Simulation summary

Compound & Symmetry & Case & Theory & Remark & Specific surface energy [J m-2] \\
\hline
LiTaTe2 & P63/mmc & (10-12) surface & r2SCAN+rVV10 & - & 0.64 \\
orthorhombic Ru$_2$Nb$_3$O$_{10}$ (ruthenium niobium oxide) & Pna2$_1$ & (100) face & r2SCAN & - & 1.38 \\
triclinic Cd$_{21}$PtSe$_{22}$ (cadmium platinum selenide) & P$\bar{1}$ & (110) face & r2SCAN & perhaps lowered by a distortion & 0.46 \\
perovskite LaO$_3$V & Pnma & (010) face & r2SCAN & may be polar & 1.53 \\
cubic CaNa$_2$O$_4$Si & P2$_1$3 & (111) face, alternative slab cut & r2SCAN & perhaps lowered by a distortion & 0.70 \\
rhombohedral Ga$_2$Al$_7$ intermetallic & R$\bar{3}$m & (0001) face & r2SCAN & - & 0.57 \\
tetragonal FeNi$_2$Zn intermetallic & I4/mmm & (112) face & r2SCAN & - & 1.94 \\
Ge(SeO3)(TeO3) & P213 & (111) surface & r2SCAN+rVV10 & - & 0.97 \\
cubic Rh$_3$Sn intermetallic & Pm$\bar{3}$m & (110) face & r2SCAN & - & 1.77 \\
tetragonal IrCu$_2$Zn$_5$ intermetallic & P4/mmm & (113) face & r2SCAN & - & 1.27 \\
tetragonal Fe$_3$AlN$_4$ (iron aluminum nitride) & P$\bar{4}$m2 & (114) face & r2SCAN & - & 1.95 \\
cubic BaPtGe (barium platinum germanide) & P2$_1$3 & (201) face & r2SCAN & - & 0.93 \\